Simulation summary

Within r2SCAN, the (103) surface plane of orthorhombic C3ScTa2 (space group Immm) is found to have a surface energy of 1.64 J/m². The (111) surface plane of tetragonal Ge2Hf2Nb (space group P4/mbm) was studied in r2SCAN, where its surface energy equals 2.10 J/m². Within r²SCAN+rVV10, the (20-23) surface plane of hexagonal N2Sc3Sn (space group P6_3/mmc) is found to have a surface energy of 1.77 J/m². Within r²SCAN+rVV10, the (2-1-13) surface plane of rhombohedral F48Se7Ta (space group R-3) is found to have a surface energy of 0.08 J/m². Within r2SCAN, the (111) surface of Co3Ni13 (space group Amm2) is found to have a surface energy of 2.30 J/m². Within r2SCAN, the (221) surface plane of L21 AgAuZn2 is found to have a surface energy of 1.01 J/m². The (111) surface of Ti2TaGe2 (space group P4/mbm) was studied in r2SCAN, where its surface energy equals 2.07 J/m². The (332) surface plane of tetragonal GeTh2 (space group I4/mcm) was studied in r²SCAN+rVV10, where its surface energy equals 1.55 J/m². The (310) surface of Ti4ON (space group I41md) was studied in r2SCAN, where its surface energy equals 2.26 J/m². Within r2SCAN, the (015) surface plane of orthorhombic AgPt5Sc6 (space group Immm) is found to have a surface energy of 1.34 J/m². The (221) surface of V20Si4C7P (space group Cmm2) was studied in r2SCAN, where its surface energy equals 2.87 J/m². Within PBEsol, the (112) surface plane of tetragonal Fe5Pd7 (space group P4/mmm) is found to have a surface energy of 2.05 J/m².